Calculated properties

Calculations on the recoil ejection of Cl from the surface of chlorinated rutile TiO2(110), with 2.6 terminal Cl and 2.6 bridging Cl per nm² (kick along the outward normal to the Cl atom, which has 1 Cl-Ti bond to the surface and is outermost, 1.15 nm² cell at 0 K, one trajectory after a recoil of 4.646 eV) with r2SCAN molecular dynamics yield a greatest force pulling the Cl back of 2.60 eV/Å, a rise of the Cl at the greatest force of 0.59 Å, an angle of its flight from the normal (as the Cl comes clear) of 1 degrees, a kinetic energy of its lateral motion (as the Cl comes clear) of 0.00 eV, a kinetic energy of the slab (as the Cl comes clear) of 0.14 eV and a largest displacement in the slab (as the Cl comes clear) of 0.32 Å. Calculations on the recoil ejection of Cl from the surface of Si0.5Ge0.5(100)-(2×1):H, one H per dimer atom, with an Cl areal density of 1.6 nm⁻² replacing H (4.993 eV Cl recoil perpendicular to and away from the surface, outermost site, 1 Cl–Si surface bond, cell area 1.22 nm², 0 K, one run) with r2SCAN molecular dynamics yield a greatest force pulling the Cl back of 2.52 eV/Å, a rise of the Cl at the greatest force of 0.60 Å, an angle of its flight from the normal (as the Cl comes clear) of 18 degrees, a kinetic energy of its lateral motion (as the Cl comes clear) of 0.07 eV, a kinetic energy of the slab (as the Cl comes clear) of 0.35 eV and a largest displacement in the slab (as the Cl comes clear) of 0.24 Å.